First-principles data

We ran PBE0-D3(BJ) on gaseous BaF2 and found that its Ba-F bond distance, center to ligand is 2.206 angstrom, its partial charge on the central Ba from IAO population analysis is 1.95 e and its QTAIM charge on the central Ba is 1.65 e.